First-principles data

Q: What does GGA-PBE give for the CsRh3Pb5 (0001) surface (P6/mmm) (a different cut)?
A: The E_surf is 0.20 J m⁻².

Task: estimate the r²SCAN result for SiC: 4H-SiC with 1 N and 1 H added, structure fb60a1.
Answer: net change in energy since the start -1.11 eV

Task: estimate the r²SCAN result for BaPbGaF7 (P-1).
Answer: net magnetic moment μ 0.00 μB per atom

Q: What does GGA-PBE give for Ba2CdAs2 (P-4m2)?
A: The net magnetic moment μ is 0.00 μB per atom.